Calculations on NbW2Pd3 intermetallic (space group #123) with PBEsol+SOC yield a D(E) averaged from about 0.2 eV below to about 0.2 eV above EF of 0.686 states/eV per atom.
With PBEsol, we obtain for Zr2GaBi3 intermetallic (space group #115) a D(E) averaged from about 0.2 eV below to about 0.2 eV above EF of 0.438 states/eV per atom, an arithmetic mean of the Voigt and Reuss shear moduli of 57.05 GPa, an E_Hill of 140.4 GPa, a C11 of 145.7 GPa, a C12 of 64.33 GPa and a C13 of 49.22 GPa.
With r²SCAN, we obtain for Ag5Al intermetallic (space group #189) a D(E) averaged from about 0.2 eV below to about 0.2 eV above EF of 0.254 states/eV per atom, an intraband plasma frequency ωp (isotropic average) of 7.599 eV, an in-plane Drude plasma frequency of 7.085 eV, an ωp ∥ c of 8.534 eV, a direction-averaged ρλ of 10.94 10⁻¹⁶ Ω m² and a resistivity–mean free path product in the basal plane of 12.13 10⁻¹⁶ Ω m².
Calculations on SrRhAl4Si2 (space group P4/mmm) with r²SCAN yield a D(E) averaged from about 0.2 eV below to about 0.2 eV above EF of 0.200 states/eV per atom.
With HSE06, we obtain for Y3Sc3PtSi2 (yttrium scandium platinum silicide) (space group #189) a D(E) averaged from about 0.2 eV below to about 0.2 eV above EF of 1.107 states/eV per atom.
With LDA, we obtain for MnFe2Si (space group Fm-3m) a D(E) averaged from about 0.2 eV below to about 0.2 eV above EF of 0.982 states/eV per atom, an average band velocity magnitude at EF of 1.378 10⁵ m/s, a near-EF spin polarization of 97.74 % and a largest local spin magnetic moment μ_spin of 2.777 μ_B.
Calculations on ScS (space group P63/mmc) with optB88-vdW yield a D(E) averaged from about 0.2 eV below to about 0.2 eV above EF of 0.603 states/eV per atom and an average band velocity magnitude at EF of 3.923 10⁵ m/s.
With r2SCAN+rVV10, we obtain for Sc3Zn2Ga intermetallic (space group #164) ((0001) plane strained biaxially by +1.6%, remaining dimensions unchanged) a D(E) averaged from about 0.2 eV below to about 0.2 eV above EF of 0.685 states/eV per atom.
Calculations on NiAu2Zn3 intermetallic (space group #123) with HSE06 yield a D(E) averaged from about 0.2 eV below to about 0.2 eV above EF of 0.273 states/eV per atom.
Calculations on Mo3Pb intermetallic (space group #223) (with the lattice vectors of Mo3Sn) with N12 yield a D(E) averaged from about 0.2 eV below to about 0.2 eV above EF of 0.633 states/eV per atom.
Calculations on VNi5 intermetallic (space group #65) with AM05 yield a D(E) averaged from about 0.2 eV below to about 0.2 eV above EF of 1.093 states/eV per atom.
Calculations on BaMgAl (space group I4/mmm) (+2% uniaxial strain along [110], other dimensions held) with HSEsol yield a D(E) averaged from about 0.2 eV below to about 0.2 eV above EF of 0.572 states/eV per atom, a strain energy Es of 2.201 meV per atom and a uniaxial stress σ (positive in tension) of 1.055 GPa.
With HISS, we obtain for PtPdSi4 (space group P4/mmm) a D(E) averaged from about 0.2 eV below to about 0.2 eV above EF of 0.177 states/eV per atom.
With HSE06, we obtain for Y2GeSi2 (space group #71) a D(E) averaged from about 0.2 eV below to about 0.2 eV above EF of 0.231 states/eV per atom, an arithmetic mean of the Voigt and Reuss shear moduli of 58.69 GPa, an E_Hill of 142.4 GPa, a ν_VRH of 0.213, a longitudinal sound speed in the polycrystalline material of 5.708 km s⁻¹ and a polycrystalline transverse sound velocity of 3.445 km s⁻¹.
Calculations on ScZrGe4 (scandium zirconium germanide) (space group #216) with PBEsol yield a D(E) averaged from about 0.2 eV below to about 0.2 eV above EF of 0.865 states/eV per atom, an intraband plasma frequency ωp (isotropic average) of 4.160 eV and a direction-averaged ρλ of 12.41 10⁻¹⁶ Ω m².
With TM, we obtain for ScCo3B2 (scandium cobalt boride) (space group #191) a D(E) averaged from about 0.2 eV below to about 0.2 eV above EF of 0.531 states/eV per atom.